With PBEsol, we obtain for a (101)-oriented slab of Ti3TaMn2 intermetallic (slab thickness of about 11 Å, indexed in the ordered cell, Mn atoms nearest the surface replaced with Re) an average nearest-neighbor distance ⟨d_NN⟩ of 2.474 angstrom, a geometric thickness (center to center of the outermost atoms) of 10.15 angstrom and a nearest-neighbor distance between a substituted site and the rest of the film of 2.423 angstrom. With r2SCAN, we obtain for the (100) facet of La3Cu intermetallic (space group Pnma) (3.5 Å thick) an average nearest-neighbor distance ⟨d_NN⟩ of 2.889 angstrom, a distance between the top and bottom atomic planes of the slab of 2.993 angstrom and a shortest interatomic distance d_min of 2.699 angstrom. With r2SCAN, we obtain for the (110) facet of Ca5Pd4Ag intermetallic (space group P4/mmm) (5.0 Å thick) an average nearest-neighbor distance ⟨d_NN⟩ of 2.834 angstrom, a distance between the top and bottom atomic planes of the slab of 2.893 angstrom and a shortest interatomic distance d_min of 2.801 angstrom. Calculations on the (001) surface of MgZr (space group P4/nmm) (9.5 Å film) with r2SCAN yield an average nearest-neighbor distance ⟨d_NN⟩ of 3.103 angstrom, a distance between the top and bottom atomic planes of the slab of 6.929 angstrom and a shortest interatomic distance d_min of 3.103 angstrom.